First-principles data

rev-vdW-DF2 gives the reaction SiH3CH3* → SiH2CH3* + H* on Si-terminated CoSi2(111) precovered with 4.0 (Cp) per nm² (1.49 nm² cell) (remark: the layer has a lower arrangement that the search missed; the barrier may be too high, as the path starts above the reactants' lowest state; the saddle is mainly another motion than the bond's breaking) a breaking Si-H bond distance at the TS of 1.58 Å, a magnitude of the imaginary frequency at the transition state in the rigid-slab approximation of 12 cm⁻¹, a net QTAIM charge on the adsorbate in the transition state of 0.04 e and an E_ZPE(TS) − E_ZPE(IS) of -0.02 eV.
rev-vdW-DF2 gives the C54-TiSi2(111) surface step Si3H8(a) → SiH3SiH2SiH2(a) + H(a) (Si-terminated, 1.7 C6H6/nm² preadsorbed) (1.82 nm² cell) (remark: the saddle is mainly another motion than the bond's breaking) a breaking Si-H bond distance at the TS of 1.58 Å, a magnitude of the imaginary frequency at the transition state in the rigid-slab approximation of 48 cm⁻¹ and a net QTAIM charge on the adsorbate in the transition state of -0.71 e.
rev-vdW-DF2 predicts that the reaction SiHCl3* → SiCl3* + H* on Si-terminated IrSi(011) (axes b < a < c) precovered with 3.8 PF3 per nm² (1.57 nm² cell) has a breaking Si-H bond distance at the TS of 1.61 Å, a magnitude of the imaginary frequency at the transition state in the rigid-slab approximation of 91 cm⁻¹, a net QTAIM charge on the adsorbate in the transition state of 0.04 e and an E_ZPE(TS) − E_ZPE(IS) of -0.04 eV.
rev-vdW-DF2 predicts that the reaction Si2H6* → SiH3SiH2* + H* on Ni-terminated δ-Ni2Si(100) (axes b < a < c) precovered with 2.9 PF3 per nm² (1.05 nm² cell) (remark: the layer rearranges into a higher form than its reference, and a lower one may exist) has a breaking Si-H bond distance at the TS of 2.10 Å, a magnitude of the imaginary frequency at the transition state in the rigid-slab approximation of 402 cm⁻¹, a net QTAIM charge on the adsorbate in the transition state of 0.09 e and an E_ZPE(TS) − E_ZPE(IS) of -0.04 eV.
rev-vdW-DF2 gives the dissociation of adsorbed SiH4 into adsorbed SiH3 and H on Co/Si-terminated CoSi(100) at a preadsorbed Si coverage of 13.7 nm⁻² (1.17 nm² cell) a breaking Si-H bond distance at the TS of 1.69 Å, a magnitude of the imaginary frequency at the transition state in the rigid-slab approximation of 344 cm⁻¹, a net QTAIM charge on the adsorbate in the transition state of -0.20 e and an E_ZPE(TS) − E_ZPE(IS) of -0.07 eV.
rev-vdW-DF2 gives the SiHF3* → SiF3* + H* elementary reaction on Si-terminated ZrSi2 ((021) facet, axes c < a < b) a breaking Si-H bond distance at the TS of 1.90 Å, a magnitude of the imaginary frequency at the transition state in the rigid-slab approximation of 178 cm⁻¹, a net QTAIM charge on the adsorbate in the transition state of -0.69 e and an E_ZPE(TS) − E_ZPE(IS) of -0.11 eV.
rev-vdW-DF2 predicts that the splitting of adsorbed Si3H8 into adsorbed SiH3SiHSiH3 and one hydrogen adatom on Si-terminated NbSi2(10-12) with silicon predeposited at an areal density of 13.7 atoms/nm² (1.53 nm² cell) (remark: the layer has a lower arrangement that the search missed) has a breaking Si-H bond distance at the TS of 1.74 Å, a magnitude of the imaginary frequency at the transition state in the rigid-slab approximation of 199 cm⁻¹, a net QTAIM charge on the adsorbate in the transition state of -0.28 e and an E_ZPE(TS) − E_ZPE(IS) of -0.07 eV.
rev-vdW-DF2 gives the dissociation of adsorbed SiHCl3 into adsorbed SiCl3 and H on Ni/Si-terminated NiSi(111) with 6.9 preadsorbed Cl atoms per nm² (1.16 nm² cell) (remark: the barrier may be too high, as the path starts above the reactants' lowest state; the layer rearranges into a higher form than its reference, and a lower one may exist) a breaking Si-H bond distance at the TS of 1.92 Å, a magnitude of the imaginary frequency at the transition state in the rigid-slab approximation of 246 cm⁻¹, a net QTAIM charge on the adsorbate in the transition state of -0.10 e and an E_ZPE(TS) − E_ZPE(IS) of -0.08 eV.